Computed values

Calculations on Hf2TaSe6 (R-3) (ε_biax = +1.6% in the (0001) plane) with r2SCAN+D3(BJ) yield a DOS within ~0.2 eV of EF of 0.452 states/eV per atom, an energy relative to the unstrained structure of 5.679 meV/atom and an average of the two in-plane principal stresses (tension taken as positive) of 2.347 GPa.

With M06-SX, we obtain for Ba4AsTe2I (I4/mmm) an electron band mass of 0.33 m_e.

Calculations on caesium dichlorobromide (CsBrCl2) (P63/mmc) (+3% (0001) biaxial strain, out-of-plane dimension fixed) with hybrid DFT (HSE06) yield an electron band mass of 1.40 m_e.

With DFT-PBEsol, we obtain for MnRh5Cu2 (I4/mmm) (+1.6% (100) biaxial strain, out-of-plane dimension fixed) a DOS within ~0.2 eV of EF of 1.042 states/eV per atom, a spin polarisation near the Fermi level of 27.18 %, a maximum spin magnetic moment on a single atom of 2.572 μB, an energy relative to the unstrained structure of 10.19 meV/atom and an average of the two in-plane principal stresses (tension taken as positive) of 7.481 GPa.

With r2SCAN+D3(BJ), we obtain for nitrogen (N) (P63/mmc) a total-energy difference E − E_R-3c of 8.49 meV/atom.

Calculations on InGaAlS3 (Cm) with PET-OMat-S+D3(BJ) (machine-learned potential) yield a wavenumber of the lowest-lying optical phonon at the Brillouin zone centre (negative if imaginary) of 53.28 cm⁻¹.

Calculations on MgLuCu2 (Fm-3m) with DFT (r2SCAN) yield a mean atomic volume of 17.2 Å³ per atom.

Calculations on AlB2-type VB2 (P6/mmm) with DFT (r2SCAN) yield a DOS within ~0.2 eV of EF of 0.382 states/eV per atom and a mean Fermi velocity ⟨vF⟩ of 5.097 10⁵ m/s.

Calculations on Zr5MoCu2 (I4/mmm) with OFR2 yield a DOS within ~0.2 eV of EF of 1.198 states/eV per atom.

With HISS, we obtain for FeCo2Ni (I-4m2) (+1.6% biaxial strain in the (001) plane) a calculated band gap of 0.00 eV.

Calculations on SrRuO3 (Pnma) (+2.25% shear strain between [010] and [100]) with MACE-MPA-0 (machine-learned potential) yield an energy relative to the unstrained structure of 1.200 meV/atom and a shear stress of 1.356 GPa.

Calculations on C4H4I2ZnN2 (C2/c) (at the lattice parameters of C4H4I2HgN2) with rVV10 yield an average nearest-neighbor distance of 1.485 Å and a mean bond length between the Zn site and its 4 nearest neighbours of 2.561 Å.

Calculations on MnCo2Ni9 (P4/mmm) with DFT (r2SCAN) yield an elastic stiffness coefficient c13 of 163.3 GPa, an elastic stiffness coefficient c33 of 299.7 GPa, an elastic stiffness coefficient c44 of 140.8 GPa, a maximum spin magnetic moment on a single atom of 3.646 μB, a ν (Hill average) of 0.340 and an aggregate compressional wave velocity VP of 5.804 km/s.

Calculations on RbGeTe2 (I4/mcm) with optB86b-vdW (remark: doubtful: it includes the strain energy of another functional's geometry) yield a formation energy per atom of -0.50 eV per atom.

With DFT-PBEsol, we obtain for Ti2GeSiO8 (I-4) (on the lattice of Zr2GeSiO8) a calculated band gap of 2.33 eV.

With OFR2, we obtain for AlAu5P (P4/mmm) a formation energy per atom of 0.01 eV per atom.

Calculations on NbV4Rh (F-43m) (+3% uniaxial strain along [001], other dimensions held) with DFT (r2SCAN) yield an average nearest-neighbor distance of 2.611 Å, a minimum distance from Rh to its nearest neighbors of 2.906 Å and a maximum distance from Rh to its first-shell neighbors of 3.057 Å.

With SevenNet-0 (machine-learned potential), we obtain for Pd5Ni4 (Immm) (-2% strain applied along the [100] axis) an energy relative to the unstrained structure of 2.187 meV/atom and a tension-positive uniaxial stress of -2.820 GPa.

Calculations on TiW7 (P4/mmm) with BEEF-vdW yield a calculated band gap of 0.00 eV.

With DFT (LDA), we obtain for ordered In0.25Al0.75As (Fmm2) (remark: doubtful: it includes the strain energy of another functional's geometry) a ΔE vs. Pmm2 order of -3.828 meV/atom.

With DFT-PBEsol, we obtain for Y2ScNi9 (R-3m) a mean atomic volume of 13.5 Å³ per atom.

Calculations on MgSiO3 (Pbca) (+4.5% shear strain between [010] and [001]) with DFT-PBEsol yield a static relative permittivity of 7.4. Measurements on unstrained MgSiO3 (enstatite, Pbca) find a static permittivity of 8.23.

With MS-B86bl, we obtain for Pt4Ag2InGa (P4/mmm) (-2% biaxial strain in the (001) plane) a DOS within ~0.4 eV of EF of 0.290 states/eV per atom.

Calculations on Ti3Co4Ag (R-3m) (at the lattice parameters of Ti3Co4Cu) with rMS-RPBEl yield a DOS within ~0.2 eV of EF of 0.745 states/eV per atom.

Calculations on silver aluminum disulfide (AgAlS2) (Pna21) with DFT-PBEsol yield an electron band mass of 0.21 m_e.

With SevenNet-0 (machine-learned potential), we obtain for Hf2ZrSiC4 (P3m1) (P3m1 order with 30% unlike pairs) a mean atomic volume of 14.5 Å³ per atom.

With MS-PBEl, we obtain for elemental silver (Ag) (Fm-3m) (ε_biax = -1.5% in the (111) plane) a DOS within ~0.2 eV of EF of 0.259 states/eV per atom and a mean Fermi velocity ⟨vF⟩ of 14.42 10⁵ m/s.

With DFT-PBEsol, we obtain for MgPt2Ni (P4/mmm) (spins antiparallel between neighbouring (100) planes) a unit-cell parameter c of 3.895 Å, a crystal density of 14.14 g cm⁻³ and an average nearest-neighbor distance of 2.673 Å.

Calculations on CaPdAgSn2 (F222) (F222 order) with optB88-vdW (remark: doubtful: it includes the strain energy of another functional's geometry) yield a ΔE vs. I-4m2 order of -10.95 meV/atom.

Calculations on Cu2HgSnTe4 (C2) with DFT (LDA) (remark: doubtful: it includes the strain energy of another functional's geometry) yield a ΔE vs. I-42m order of 2.260 meV/atom.

Calculations on NbWCN (Pm) (-0.5% biaxial strain in the (001) plane) with DFT-PBEsol yield a DOS within ~0.2 eV of EF of 0.294 states/eV per atom.

Calculations on CuSn2Bi (P21/m) with DFT-PBEsol yield a mean atomic volume of 23.0 Å³ per atom.